Computed values

When tetragonal K2HgSiSe4 (I-42m) (+2.4% strain along the [001] axis, no transverse cell relaxation) is calculated with vdW-DF2, the energy relative to the unstrained structure is 3.122 meV per atom and the uniaxial stress (tension positive) is 1.386 GPa.

When rhombohedral SnGeSeTe (R3m) ((0001) plane strained biaxially by +1.5%) is calculated with PET-OMAD-S (machine-learned potential), the energy relative to the unstrained structure is 2.748 meV per atom and the average in-plane stress (σxx + σyy)/2 (tensile > 0) is 1.046 GPa.

When monoclinic Cs2Li3At5 (C2/m) ((100) plane strained biaxially by +3.6%) is calculated with optB88-vdW, the energy relative to the unstrained structure is 5.535 meV per atom and the average in-plane stress (σxx + σyy)/2 (tensile > 0) is 0.538 GPa.

When orthorhombic PbCdSn2Se4 (Pmmm) (sheared by +3.38% between the [100] and [010] axes) is calculated with r2SCAN, the energy relative to the unstrained structure is 1.435 meV per atom and the shear stress is 0.538 GPa.

We ran r2SCAN on rhombohedral Mg2Zn3S3Te2 (R3m) (+2% strain applied along the [1-100] axis) and found that its energy relative to the unstrained structure is 2.095 meV per atom and its uniaxial stress (tension positive) is 1.382 GPa.

We ran MACE-MPA-0 (machine-learned potential) on rhombohedral MgBeZn2Te4 (R3m) ((10-10) plane strained biaxially by -0.8%) and found that its energy relative to the unstrained structure is 0.994 meV per atom and its average in-plane stress (σxx + σyy)/2 (tensile > 0) is -0.687 GPa.

We ran r2SCAN+D3(BJ)-ATM on HfZrSe2Te2 (Cm) (+1.5% biaxial strain in the (100) plane) and found that its energy relative to the unstrained structure is 4.095 meV per atom and its average in-plane stress (σxx + σyy)/2 (tensile > 0) is 1.576 GPa.

When orthorhombic Mo2RhCo (Pmmm) (+3.6% strain applied along the [001] axis) is calculated with r2SCAN (remark: doubtful), the energy relative to the unstrained structure is 21.98 meV per atom.

We ran PET-OMat-S (machine-learned potential) on YRuCu (Imma) (+2% biaxial strain in the (001) plane, other dimensions held) and found that its energy relative to the unstrained structure is 11.40 meV per atom and its average in-plane stress (σxx + σyy)/2 (tensile > 0) is 5.065 GPa.

We ran rVV10 on InGaSe2 (P3m1) (+4.5% shear strain between [11-20] and [0001]) and found that its energy relative to the unstrained structure is 1.572 meV per atom and its shear stress is 0.371 GPa.

When Cu4Hg2SiGeS8 (Pm) (-0.5% uniaxial strain along [100]) is calculated with PBEsol, the energy relative to the unstrained structure is 0.185 meV per atom and the uniaxial stress (tension positive) is -0.622 GPa.

When rhombohedral CdCN2 (R-3m) ((0001) plane strained biaxially by -0.5%) is calculated with PET-MAD-S 1.6 (machine-learned potential), the energy relative to the unstrained structure is 0.262 meV per atom and the average in-plane stress (σxx + σyy)/2 (tensile > 0) is -0.641 GPa.